DFT results

At the r2SCAN level, trigonal NaGa₇Hf₂N₁₀ (P3m1) shows a density of 7.08 g/cm^3 and a cohesive energy per atom of 5.00 eV atom⁻¹.

At the G0W0 with the Bethe-Salpeter equation (from r2SCAN) level, cubic NaCaSb (F4̄3m) shows a lowest direct exciton energy (G0W0+BSE) of 2.75 eV.

At the r2SCAN+rVV10 level, monoclinic Mg₂CdBe₂Te₅ (Cc) shows a density of 4.72 g/cm^3, an energy above the convex hull of competing phases of 35 meV/atom and a cohesive energy per atom of 3.19 eV atom⁻¹.

At the r2SCAN+rVV10 level, chalcopyrite MgGeSb₂ shows a B_0 of 46 GPa.

According to PBE0, tetragonal LiAgBeSiS₄ (I4̄) has a computed lowest direct bandgap of 4.84 eV, a density of 3.14 g/cm^3 and an energy above the convex hull of competing phases of 0 meV/atom.

According to HSE06, CdIn2GeN4 (I-42m) has a computed lowest direct bandgap of 1.15 eV and a computed energy gap including spin-orbit interaction of 1.16 eV.

According to RPBE, hexagonal LaCo₄B (P6/mmm) (compare: mixture) has a GGA-RPBE atomic volume of 13.36 A^3/atom, a RPBE formation energy of -0.184 eV atom⁻¹ and a largest magnetic moment on any atom in GGA-RPBE of 1.73 μB.

At the r2SCAN level, orthorhombic UHf₃C₄ (Cmmm) shows a largest local moment of 0.44 μB, a saturation magnetization of 0.00 T, a spin polarization ratio at the Fermi energy (absolute value) of 0.00 % and a ferromagnetic stabilization energy relative to the lowest competing magnetic order of -6 meV per magnetic atom.

According to r2SCAN+rVV10, the hexagonal CsHf₃Sn₂Bi₃ (0001) surface (P6/mmm) has a work function Φ of 2.96 eV.

At the r2SCAN, of the electrons alone, at long wavelengths level, ilmenite-type sodium niobate (R3̄) shows a refraction index of 1.935 and a double refraction of 0.385.

According to r2SCAN, orthorhombic Ti₂Cu₂GeSi (Pmn2₁) has a magnetization M of 0.00 μB/atom.

At the r2SCAN+rVV10 level, orthorhombic KBa₂La₂(BO₃)₃Te (C222₁) shows a formation enthalpy of -2.98 eV atom⁻¹.

According to r2SCAN, the (111) surface of PrRu2Si2 (Fddd) has a work function Φ of 3.40 eV.

According to PBEsol, orthorhombic TaCu₆Ga₆ (Immm) has a density of 9.33 g/cm^3 and a DOS at E_F of 0.23 per eV per atom.

At the HSE06 level, triclinic Ca₄Ga₂PaTaO₁₂ (P1̄) shows a computed lowest direct bandgap of 5.35 eV and a computed energy gap including spin-orbit interaction of 5.06 eV.

According to HSE06, triclinic Zn₄GaAl₅S₁₂ (P1) has an average volume per atom of 21.9 A^3/atom.